Simulation summary

Calculations on Au_Ga in zinc-blende GaAs (space group #216) (charge -2, atom: Ga with 4 As at 2.41 to 2.47 Å, 4.0 Å from the defect) with DFT-r2SCAN yield a Bader charge of Ga (ground state) of 0.65 e and a change in the Bader charge of Ga (from the perfect crystal) of -0.02 e. With r²SCAN on r²SCAN+rVV10 geometries, we obtain for a surface Ga atom (bonded to 3 O, and to Br of the adsorbate; 0.1 Å below the adsorbate-free surface's top heavy atom; Ga-O 1.76 to 1.87 Å, Ga-adsorbate Br 2.57 Å) beside reacted HBr (split into Br (on Ga) and H (on O)) on bare β-Ga2O3 (010) surface (coverage = 0.73/nm2) (remark: the surface is metastable, as it has a lower form; other products may be lower) a Bader charge of Ga (ground state) of 1.79 e and a Bader charge of Ga (with the core hole, counting its charge) of 2.12 e.